gas-phase BBr3 + CH3 → BBr2 + CH3Br abstraction transition state, on the doublet surface; ωB97X-D3(BJ); B-Br distance (breaking bond): 1.97 Å; B-Br Mayer bond order (breaking bond): 1.07; C-Br distance (forming bond): 2.02 Å; C-Br Mayer bond order (forming bond): 0.81
the gas-phase ligand exchange BBr3 + AlCl3 → BBr2Cl + AlBrCl2; ωB97X-D3(BJ); B-Br distance (reacting bond in the first reactant): 1.89 Å; B-Br Mayer bond order (reacting bond in the first reactant): 1.38; Hirshfeld charge on the B in the first reactant: 0.09 e; Al-Cl distance (reacting bond in the second reactant): 2.07 Å; Al-Cl Mayer bond order (reacting bond in the second reactant): 1.27; Hirshfeld charge on the Al in the second reactant: 0.54 e
the gas-phase abstraction BBr3 + SiCl3 → BBr2 + SiBrCl3; ωB97X-D3(BJ); B-Br distance (reacting bond in the first reactant): 1.89 Å; B-Br Mayer bond order (reacting bond in the first reactant): 1.38; Hirshfeld charge on the B in the first reactant: 0.09 e
gaseous BBr3; PBE0-D3(BJ); B-Br distance: 1.89 Å
gas-phase BBr3···AlCl3 adduct formed prior to ligand exchange to BBr2Cl and AlBrCl2, singlet spin state; ωB97X-D3(BJ); B-Br distance (bond that the reaction breaks): 1.96 Å; B-Br Mayer bond order (bond that the reaction breaks): 1.10; Al-Cl distance (bond that the reaction breaks): 2.10 Å; Al-Cl Mayer bond order (bond that the reaction breaks): 1.14; B-Cl distance (bond that the reaction forms): 3.24 Å; B-Cl Mayer bond order (bond that the reaction forms): 0.06
vapor-phase conversion of BBr3 and AlH3 into BHBr2 and AlH2Br by exchange of ligands; ωB97X-D3(BJ); B-Br distance (reacting bond in the first reactant): 1.89 Å; B-Br Mayer bond order (reacting bond in the first reactant): 1.38; Hirshfeld charge on the B in the first reactant: 0.09 e; Al-H distance (reacting bond in the second reactant): 1.59 Å; Al-H Mayer bond order (reacting bond in the second reactant): 0.95; Hirshfeld charge on the Al in the second reactant: 0.49 e
gaseous BHBr2; PBE0-D3(BJ); B-Br distance: 1.89 Å; B-H distance: 1.19 Å
gaseous BBrI2⁺, doublet, rearranged, cation of: bromodiiodoborane; ωB97X-D3(BJ); B-Br distance: 1.823 Å; shortest B-I distance: 2.114 Å
gaseous BBr2(SH), name: dibromo(sulfanyl)borane; ωB97X-D3(BJ); B-Br distance (center to ligand): 1.904 Å; B-S distance: 1.777 Å; Br-B-Br angle: 120 degrees; smallest Br-B-S angle: 118 degrees; largest Br-B-S angle: 123 degrees
ligand-exchange intermediate for BBr3(g) + BH3(g) → BHBr2(g) + BH2Br(g), spin singlet, original and newly formed bonds coexisting; ωB97X-D3(BJ); B-Br distance (bond that the reaction breaks): 2.07 Å; B-Br Mayer bond order (bond that the reaction breaks): 0.79; B-H distance (bond that the reaction breaks): 1.32 Å; B-H Mayer bond order (bond that the reaction breaks): 0.50; B-H distance (bond that the reaction forms): 1.31 Å; B-H Mayer bond order (bond that the reaction forms): 0.47